Simulation summary

TASK on r2SCAN geometries run on Be-doped 3C-SiC (F-43m) with 3.12% of the C sites substituted (1.5×10²¹ cm⁻³), periodic array of neutral dopants, at the undoped r2SCAN lattice, site symmetry -42m, no spin-orbit coupling (remark: not checked against measurements; another form is close in energy, and other methods may prefer it; the valence band edge is ill-defined) finished: calculated mean energy of the second-lowest minority-spin impurity band in the gap above the valence band edge = 1.74 eV, calculated second-lowest minority-spin in-gap impurity band bottom relative to the VBM = 1.43 eV, calculated second-lowest minority-spin in-gap impurity band, top above E_VBM = 2.01 eV, filling fraction of the second-lowest in-gap impurity band in the minority-spin channel = 0.0 %, Be-projected weight of the second-lowest minority-spin IB in the gap = 24 %, neighbor-atom character around Be of the second-lowest in-gap impurity band in the minority-spin channel = 34 %
LAK on r2SCAN geometries run on Zn-doped 3C-SiC (F-43m) with 3.12% of the Si sites substituted (1.5×10²¹ cm⁻³), periodic array of neutral dopants, at the undoped r2SCAN lattice, no spin-orbit coupling (remark: not checked against measurements; its carriers are neither clearly free nor bound; the valence band edge is ill-defined) finished: calculated mean energy of the second-lowest minority-spin impurity band in the gap above the valence band edge = 0.54 eV, calculated second-lowest minority-spin in-gap impurity band bottom relative to the VBM = 0.44 eV, calculated second-lowest minority-spin in-gap impurity band, top above E_VBM = 0.66 eV, filling fraction of the second-lowest in-gap impurity band in the minority-spin channel = 4 %, Zn-projected weight of the second-lowest minority-spin IB in the gap = 17 %, neighbor-atom character around Zn of the second-lowest in-gap impurity band in the minority-spin channel = 38 %